| Compound | Space group | System | Theory | Result |
|---|---|---|---|---|
| molybdenum ditelluride | - | free-standing 2D crystal | rev-vdW-DF2 | E_vac − E_CBM 3.93 eV |
| MgCuAs | P63mc | (10-10) slab, 7.1 Å film | HSEsol | ionisation energy 4.65 eV |